Mo3S7Cl4 (P21/c) by HSE06 → theoretical E$_{gap}$ 2.7 eV
Na2CdNiCl6 (R3) by HSE06 → theoretical E$_{gap}$ 4.2 eV
K$_{2}$CuP (Cmcm) by r²SCAN+rVV10 → theoretical E$_{gap}$ 1.3 eV
FeTa$_{2}$S$_{4}$ (P$\bar{3}$m1) by r²SCAN+rVV10 → theoretical E$_{gap}$ 0.0 eV
Sr$_{3}$Ag$_{5}$In$_{6}$ (Pmmn) by r2SCAN → theoretical E$_{gap}$ 0.0 eV
Sc2CrNpO8 (Cmmm) by HSE06 → theoretical E$_{gap}$ 2.4 eV
Ba2Ag4BiAs3 (P-4m2) by HSE06 → theoretical E$_{gap}$ 0.0 eV
GdFe$_{2}$AsN (Cmcm) by r2SCAN → theoretical E$_{gap}$ 0.0 eV
Y$_{6}$TeSe$_{3}$S$_{2}$ (C2/m) by HSE06 → theoretical E$_{gap}$ 0.0 eV
K$_{2}$Tl$_{4}$O$_{7}$ (P$\bar{3}$1m) by HSE06 → theoretical E$_{gap}$ 1.2 eV
Pd$_{8}$Pt$_{2}$Sn (C2/m) by HSE06 → theoretical E$_{gap}$ 0.0 eV
C$_{26}$H$_{24}$N$_{6}$O$_{8}$ (P$\bar{1}$) by HSE06 → theoretical E$_{gap}$ 3.3 eV